Computed values

With r²SCAN+rVV10, we obtain for Cs2AgNp3S8 (P1, No. 1) a formation energy of -1.50 eV per atom.
Calculations on NaNb2PS10 (C2/c, No. 15) with r²SCAN+rVV10 yield a formation energy of -0.82 eV per atom.